At the LAK on r2SCAN geometries level, an O atom (bonded to 2 In and 1 Ga; 2.91 Å from the defect) at an O vacancy (charge 0; the missing O was bonded to 2 Ga and 1 Zn; nearest metals Ga at 1.6 Å, Ga at 1.6 Å, Zn at 2.0 Å, Zn at 3.8 Å and In at 3.8 Å) in amorphous InGaZnO₄ (a-InGaZnO₄) (remark: such values missed their lab check; a learned potential made the glass) shows a ¹⁷O quadrupole coupling constant (C_Q) of 4.19 MHz.